Crystal  Case  Method  Remark  Result
Mo(CO)6 adsorbed on θ-TaN(0001), with a full layer of NH in the places of the next N  coverage 1.12 per nm², intact  vdW-DF2  not checked against measurements; an idealized termination  electronic adsorption energy ΔE_ads, exothermic negative -0.42 eV
hafnon (HfSiO4)  defect pair of interstitial H and an Y substitutional on Hf, charge +1, spin 1/2, about C1 symmetry, nucleus: O with 1 Si at 1.68 Å, 1 Hf at 2.18 Å and 1 Y at 2.63 Å, with the most spin  hybrid DFT (HSE06)  -  smallest-magnitude principal value of the ¹⁷O hyperfine tensor 37.9 MHz; intermediate-magnitude principal value of the ¹⁷O hyperfine tensor 38.7 MHz; ¹⁷O A-tensor eigenvalue of largest magnitude -240 MHz; core correction A_1c to the ¹⁷O Fermi-contact hyperfine coupling 78.0 MHz
NH + O → OH + N, all adsorbed, on Si-terminated HfSi(210) (axes b < c < a)  -  r²SCAN+rVV10//rev-vdW-DF2  the same calculation in rev-vdW-DF2 missed its lab check  activation barrier with respect to the separately adsorbed reactants 1.92 eV
Y-O bond breaking by HF(aq) plus H3O⁺(aq) in Y2O3 modeled as an YF2(H2O)-OY(OH)2(H2O) cluster  3 additional explicit water molecules, 1 M preassociated etchant, incoming ligand binds to the metal first  LC-ωPBE-D3(BJ)/SMD//B3LYP-D4  this method missed its lab check; the change with temperature is unreliable; the metal has fewer neighbors than in many solids, so may react far more easily than its film; the metal may hold too few waters; ωB97M-V's barriers on metals are below measured ones; forms with a further bridge, which can be much lower, were left out  log10 of the Eyring rate constant per bond (s⁻¹) at 80 °C and 1 M preassociated etchant 6.6
hydroxylated monoclinic HfO2(-111), with 2.3 terminal OH and 2.3 bridging OH per nm², then modified (added HF: 0.8 per nm²)  recoil ejection of F from the surface, kick along the outward normal to the F atom, which has 1 F-Hf bond to the surface and lies 0.16 Å below the highest atom, 1.31 nm² cell at 0 K, one trajectory after a recoil of 8.036 eV  r²SCAN molecular dynamics  -  normal kinetic energy of the F atom at 6.12 fs 6.89 eV; normal kinetic energy of the F atom at 12.89 fs 5.51 eV; normal kinetic energy of the F atom at 19.12 fs 4.63 eV; normal kinetic energy of the F atom at 27.3 fs 3.87 eV; normal kinetic energy of the F atom at 36.16 fs 3.34 eV; normal kinetic energy of the F atom at 43.66 fs 3.03 eV
the reaction Al(N(CH3)2)3* → Al(N(CH3)2)2* + N(CH3)2* on Al/Ni-terminated NiAl(110) precovered with 8.5 CO per nm²  1.64 nm² cell  rev-vdW-DF2  the surface itself rearranges  length of the breaking Al-N bond in the transition state 2.67 Å; absolute value of the transition-state imaginary frequency, frozen slab 115 cm^-1; transition-state net Bader charge of the adsorbate 0.68 e; zero-point energy contribution to the forward activation barrier 0.02 eV
Ir atom inserted into amorphous AlN  ensemble mean over amorphous models, lowest-energy site in each  DFT (r2SCAN)  not checked against measurements; a learned potential made the glass; charge or spin leaves the guest in some cells  (2+/+) level relative to the valence band maximum 0.20 eV
the reaction Ti(Cp)* → Ti* + (Cp)* on Si/Ti-terminated Ti5Si3(0001)  -  harmonic transition-state theory on r²SCAN+rVV10//rev-vdW-DF2  the same calculation in rev-vdW-DF2 missed its lab check on barriers; run without spin, with rev-vdW-DF2's change with spin added  log10 of the forward rate coefficient in s⁻¹ at 200 °C -2.5; log10 of the forward rate coefficient in s⁻¹ at 300 °C 0.1; log10 of the forward rate coefficient in s⁻¹ at 400 °C 1.9